{"formula": "Sr₃TaP₃O", "sg": "Pnma, orthorhombic", "xc": "r²SCAN+rVV10", "Ta 5d orbital occupancy per atom": 3.5, "occupied Ta 5d band center relative to the valence band maximum [eV]": -2.76, "P 3p orbital occupancy per atom": 4.5, "occupied P 3p band center relative to the valence band maximum [eV]": -1.38, "O 2p orbital occupancy per atom": 5.0, "occupied O 2p band center relative to the valence band maximum [eV]": -4.62}
{"formula": "NbV6Mo2", "sg": "C2/m", "xc": "r²SCAN", "modulus of rigidity [GPa]": 48.5, "Young's modulus [GPa]": 134, "Poisson's ratio": 0.38, "volumetric mass density [g/cm3]": 7.60, "bulk modulus of elasticity [GPa]": 190, "elastic anisotropy (universal index)": 1.3}